First-principles data

Q: What does r2SCAN+rVV10 give for C$_{16}$H$_{13}$IN$_{2}$O (space group P$\bar{1}$)?
A: The mean net atomic charge of C from Bader analysis is 0.14 e, the mean net atomic charge of H from Bader analysis is 0.10 e, the mean net atomic charge of O from Bader analysis is -1.19 e, the mean net atomic charge of N from Bader analysis is -1.23 e and the mean net atomic charge of I from Bader analysis is 0.10 e.

Q: What does r²SCAN give for AlMoTi$_{2}$ (space group P4/mmm)?
A: The C11 is 243 GPa, the C12 is 109 GPa, the C13 is 96.8 GPa, the C33 is 215 GPa, the C44 is 54.8 GPa and the C66 is 78.1 GPa.

Q: What does r2SCAN shifted to the HSE06 gap give for Y$_{4}$Ge$_{3}$S$_{12}$ (space group R3c)?
A: The long-wavelength limit of the optical refractive index n$_{∞}$ is 2.56, the ion-clamped dielectric constant is 6.53, the n(589 nm) is 2.71, the optical anisotropy Δn in the long-wavelength limit is 0.012, the Δn at 589 nm is 0.009 and the Abbe coefficient is 13.

Q: What does r2SCAN+rVV10 give for Sn$_{3}$K$_{6}$As$_{5}$ (space group Pmmn)?
A: The formation energy relative to the convex hull is 0.0 meV/atom, the atomisation energy per atom is 2.80 eV/atom, the calculated density is 3.74 g cm⁻³ and the ΔH$_{f}$ (incl. SOC) is -0.569 eV/atom.

Task: estimate the r²SCAN result for Ru$_{4}$Sr$_{3}$Ge$_{4}$ (space group I$\bar{4}$3m).
Answer: Sr-site V$_{zz}$ -14.1 ×10²¹ V/m², (V$_{xx}$ − V$_{yy}$)/V$_{zz}$ at the Sr site 0.00, Sr quadrupolar coupling constant C$_{Q}$ (absolute value) 104 MHz, highest ν$_{NQR}$(Sr) 17.3 MHz, Ru-site V$_{zz}$ -3.67 ×10²¹ V/m² and (V$_{xx}$ − V$_{yy}$)/V$_{zz}$ at the Ru site 0.00

Task: estimate the r²SCAN result for the Mg-Au-Zn-Sn compound Mg2Au4ZnSn (space group R-3m, rhombohedral).
Answer: bare conduction-electron plasma energy E$_{p}$ 6.88 eV, unscreened plasma energy (minimum over polarisation directions) 6.82 eV, lowest plasmon frequency 11.76 eV, plasmonic figure of merit −ε′/ε″ at 633 nm 0.98, fraction of incident sunlight absorbed by an opaque specimen 21 % and fraction of daylight transmitted by a 10-nm-thick film 17 %

Task: estimate the r2SCAN+rVV10 result for InBi$_{2}$Se$_{4}$ (space group R$\bar{3}$m).
Answer: orbital-resolved DOS at E$_{F}$ for Bi 6s (eV⁻¹ per Bi atom) 0.060, orbital-resolved DOS at E$_{F}$ for Bi 6p (eV⁻¹ per Bi atom) 0.54, orbital-resolved DOS at E$_{F}$ for In 5s (eV⁻¹ per In atom) 1.75, orbital-resolved DOS at E$_{F}$ for In 5p (eV⁻¹ per In atom) 0.020 and orbital-resolved DOS at E$_{F}$ for Se 4p (eV⁻¹ per Se atom) 0.65

Q: What does r2SCAN+rVV10 give for C$_{9}$H$_{4}$FeN$_{2}$O$_{4}$ (space group P2$_{1}$/c)?
A: The average volume of iron atoms by Bader partitioning is 11.3 Å3, the average volume of carbon atoms by Bader partitioning is 8.4 Å3, the average volume of oxygen atoms by Bader partitioning is 15.1 Å3, the average volume of nitrogen atoms by Bader partitioning is 14.2 Å3 and the average volume of hydrogen atoms by Bader partitioning is 4.4 Å3.